Computed values

- ZnInGaO4 (space group R3m, No. 160), nitrogen interstitial: r2SCAN with HSE06 band edges (remark: a lower state may be missing; a charge may not be stable; the host's gap may be too narrow) ε(2+/+) − E_v 1.07 eV, E_c − ε(2+/+) 1.95 eV
- α-quartz SiO2 (space group P3221), Cd on Si's site, in its lowest form at each charge: HSE06 (remark: a doubtful state; not checked against measurements) ε(0/-) − E_v 2.60 eV
- Si2ON2 (space group Cmc2_1, No. 36), magnesium interstitial: DD-RSH-CAM (remark: a lower state may be missing; the carriers may be the host's own; the host's gap may be too wide; this method missed its lab check) ε(2+/0) − E_v 5.50 eV, E_c − ε(2+/0) 2.61 eV
- monoclinic ZrO2 (space group P21/c), C on O's site next to C on O's site, in its lowest form at each charge: r2SCAN (remark: not checked against measurements) ε(2+/+) − E_v 2.75 eV, pressure dependence of the (+2/+1) level above E_V, d(E_T − E_V)/dP -2 meV/GPa, shift per unit pressure of the (+2/+1) trap depth measured from the conduction band edge, E_C − E_T 3 meV/GPa
- WO3 (space group P21/c), Gd on W's site: HSE06 (remark: the host's gap is unsure; 4f levels left out) ε(-/3-) − E_v 1.63 eV, E_c − ε(-/3-) 1.48 eV
- Mg on Si's site in free-standing monolayer MoSi2N4: rev-vdW-DF2 (remark: such values missed their lab check) ε(0/-) − E_v 0.44 eV, E_c − ε(0/-) 1.33 eV, CTL (0/-1) w.r.t. vacuum -5.14 eV
- substitutional Ge on the Sn site in a freestanding puckered SnSe monolayer: r2SCAN+rVV10 (remark: the carrier is lower when delocalised; an unsure charge correction; such values missed their lab check) ε(2+/0) − E_v -0.43 eV, E_c − ε(2+/0) 1.82 eV, CTL (+2/0) w.r.t. vacuum -5.08 eV
- CuAu-ordered GaAlAs2 (space group P-4m2, No. 115), aluminum-site lead, ordered alloy: r2SCAN with HSE06 band edges (remark: spin-orbit coupling matters here, and is left out; this method missed its lab check) ε(+/0) − E_v 1.39 eV, E_c − ε(+/0) 0.46 eV
- wurtzite ZnO, zinc-site silicon: r2SCAN with HSE06 band edges + a hydrogenic model with r2SCAN's band mass (remark: the host's gap may be too narrow) ε(2+/+) − E_v 2.41 eV, E_c − ε(2+/+) 0.13 eV, ε(+/0) − E_v 2.51 eV, E_c − ε(+/0) 0.03 eV
- ceria (CeO2) (space group Fm-3m, No. 225), cerium-site tungsten: r2SCAN with HSE06 band edges + a polaron self-interaction correction (remark: spin-orbit coupling matters here, and is left out; less sure for a partly filled d or f shell; r2SCAN misplaces the host's 4f levels; the host's gap may be too narrow) ε(2+/+) − E_v 3.15 eV, E_c − ε(2+/+) 0.48 eV
- monoclinic HfO2 (space group P2_1/c, No. 14), hafnium-site carbon: r2SCAN with HSE06 band edges (remark: the host's gap may be too narrow; the carriers probably lie mostly on the host's atoms) ε(0/2-) − E_v 4.15 eV, E_c − ε(0/2-) 1.54 eV
- wurtzite CdS, sulfur-site boron: r2SCAN+rVV10 with HSE06 band edges ε(3+/+) − E_v 0.78 eV, E_c − ε(3+/+) 1.44 eV, ε(+/-) − E_v 1.78 eV, E_c − ε(+/-) 0.45 eV
- P substitutional at the Se site of freestanding single-layer 2H-WSe2: r2SCAN+rVV10 + SOC (remark: a carrier spreads over the cell; such values missed their lab check) ε(0/-) − E_v 0.25 eV, E_c − ε(0/-) 1.16 eV, CTL (0/-1) w.r.t. vacuum -4.84 eV
- Cl on S's site in free-standing monolayer WSSe (Janus 2H): r2SCAN+rVV10 (remark: such values missed their lab check) ε(+/0) − E_v 1.32 eV, E_c − ε(+/0) 0.53 eV, CTL (+1/0) w.r.t. vacuum -4.35 eV, ε(0/-) − E_v 2.06 eV, E_c − ε(0/-) -0.21 eV, CTL (0/-1) w.r.t. vacuum -3.61 eV
- O adsorbed on free-standing single-layer WSi2N4: dielectric-dependent range-separated hybrid r2SCAN (remark: an unsure charge correction; such values missed their lab check) ε(-/2-) − E_v 1.94 eV, E_c − ε(-/2-) 1.32 eV, CTL (-1/-2) w.r.t. vacuum -3.85 eV
- beta-Si3N4 (space group P63/m), C on N's site next to interstitial H, in its lowest form at each charge: r2SCAN (remark: the pair may not be bound; not checked against measurements) ε(0/2-) − E_v 3.95 eV, pressure dependence of the (0/-2) level above E_V, d(E_T − E_V)/dP 12 meV/GPa, shift per unit pressure of the (0/-2) trap depth measured from the conduction band edge, E_C − E_T 2 meV/GPa
- wurtzite AlN, aluminum-site bismuth: r2SCAN with HSE06 band edges (remark: spin-orbit coupling matters here, and is left out; a charge may not be stable; the host's gap may be too narrow) ε(0/-) − E_v 4.94 eV, E_c − ε(0/-) 0.66 eV, ε(-/2-) − E_v 5.15 eV, E_c − ε(-/2-) 0.44 eV
- intralayer N interstitial in free-standing monolayer 2H-MoS2: r2SCAN+rVV10 + SOC (remark: the same atoms are lower as another defect; such values missed their lab check) ε(+/0) − E_v 0.00 eV, E_c − ε(+/0) 1.73 eV, CTL (+1/0) w.r.t. vacuum -6.13 eV, ε(0/-) − E_v 1.37 eV, E_c − ε(0/-) 0.36 eV, CTL (0/-1) w.r.t. vacuum -4.76 eV
- tellurantimony (Sb2Te3), antimony-site copper: r2SCAN+rVV10 with HSE06 band edges + a hydrogenic model with r2SCAN's band mass (remark: an unsure finite-size correction; spin-orbit coupling matters here, and is left out; less sure for a partly filled d or f shell; this method missed its lab check) ε(0/-) − E_v 0.00 eV, E_c − ε(0/-) 0.43 eV, ε(-/2-) − E_v 0.00 eV, E_c − ε(-/2-) 0.43 eV
- diamond cubic Si (space group Fd-3m, No. 227), substitutional germanium dopant next to the hydrogen interstitial, M_tot = 1 μ_B at q = 0, M_tot = 0 μ_B at q = -1, metastable state at q = 0: DD-r2SCAN (remark: one charge is never the lowest (negative U)) ε(0/-) − E_v 0.44 eV, E_c − ε(0/-) 0.71 eV
- vacancy of Se in free-standing monolayer MoSSe (Janus 2H): r2SCAN+rVV10 + SOC (remark: such values missed their lab check) ε(+/0) − E_v -0.48 eV, E_c − ε(+/0) 2.08 eV, CTL (+1/0) w.r.t. vacuum -6.30 eV, ε(0/-) − E_v 1.34 eV, E_c − ε(0/-) 0.26 eV, CTL (0/-1) w.r.t. vacuum -4.48 eV
- Au/β-antimonene (adatom on a free-standing monolayer): rev-vdW-DF2 (remark: such values missed their lab check) ε(+/0) − E_v -0.02 eV, E_c − ε(+/0) 1.24 eV, CTL (+1/0) w.r.t. vacuum -4.97 eV, ε(0/-) − E_v 0.81 eV, E_c − ε(0/-) 0.41 eV, CTL (0/-1) w.r.t. vacuum -4.15 eV
- 1T-SnSe2 (monolayer, free-standing), defect: V_Se: dielectric-dependent range-separated hybrid r2SCAN (remark: such values missed their lab check) ε(2+/+) − E_v 0.94 eV, E_c − ε(2+/+) 1.42 eV, CTL (+2/+1) w.r.t. vacuum -6.11 eV, ε(+/0) − E_v 1.28 eV, E_c − ε(+/0) 1.08 eV, CTL (+1/0) w.r.t. vacuum -5.77 eV
- Ti_W + H adatom pair in a suspended 2H-WS2 monolayer: HSE06 (remark: depends on the cell's size; the same atoms are lower as another defect; such values missed their lab check) ε(+/0) − E_v -0.08 eV, E_c − ε(+/0) 2.44 eV, CTL (+1/0) w.r.t. vacuum -6.19 eV